{"compound": "Co2PtS4", "space_group": "Fd-3m, No. 227", "method": "DFT (r2SCAN)", "volume [Å3/atom]": 15.3}
{"compound": "tungsten ditelluride", "space_group": "Pmn21, No. 31", "method": "r2SCAN+rVV10", "volume [Å3/atom]": 26.3}
{"compound": "Ba3Zn2In2", "space_group": "C2/m", "method": "DFT (r2SCAN)", "Bader volume averaged over Ba sites [Å³]": 32.9, "Bader volume averaged over Zn sites [Å³]": 28.6, "Bader volume averaged over In sites [Å³]": 45.5}
{"compound": "Cu3VO6", "space_group": "Cmc21", "method": "DFT (r2SCAN)", "n(Cu 3d) per atom summed over filled states": 9.1, "occupied Cu 3d band center relative to the valence band maximum [eV]": -2.54, "n(V 3d) per atom summed over filled states": 3.0, "occupied V 3d band center relative to the valence band maximum [eV]": -3.85, "n(O 2p) per atom summed over filled states": 4.9, "occupied O 2p band center relative to the valence band maximum [eV]": -3.36}
{"compound": "InS", "space_group": "R3m", "method": "r2SCAN+rVV10", "energy above the convex hull [meV/atom]": 14, "cohesive energy (E_coh) [eV/atom]": 3.55, "crystallographic density Dx [g cm⁻³]": 4.63, "measured": "InS (orthorhombic, Pnnm): density = 5.2 g/cm³ (298 K)"}
{"compound": "Fe2Ni2Pd3", "space_group": "C2/m, No. 12", "method": "DFT (r2SCAN)", "n(Fe 3d) per atom summed over filled states": 6.5, "occupied Fe 3d band center relative to the Fermi level [eV]": -3.72, "n(Ni 3d) per atom summed over filled states": 8.8, "occupied Ni 3d band center relative to the Fermi level [eV]": -2.06, "n(Pd 4d) per atom summed over filled states": 9.3, "occupied Pd 4d band center relative to the Fermi level [eV]": -3.53}
{"compound": "C8H6O6Pb", "space_group": "P-1, No. 2", "method": "r2SCAN+rVV10", "bulk elastic modulus [GPa]": 33}
{"compound": "C6H20N3O8P", "space_group": "P21, No. 4", "method": "r2SCAN+rVV10 shifted to the HSE06 gap", "static index of refraction (electronic only)": 1.58, "optical permittivity ε_opt": 2.49, "RI at 589 nm": 1.59, "birefringence Δn at long wavelengths": 0.100, "Δn(589 nm)": 0.107, "Abbe number Vd": 56}